Simulation summary

the reaction MoI* + H* → Mo* + HI* on Mo(111) was studied in rev-vdW-DF2 (remark: this method missed its lab check), where its activation barrier from the separately adsorbed reactants equals 2.44 eV.
the reaction CHCHCCH* + O* → CHCCHC* + OH* on Ru(10-11) was studied in RPBE//rev-vdW-DF2, where its activation barrier from the separately adsorbed reactants equals 1.42 eV.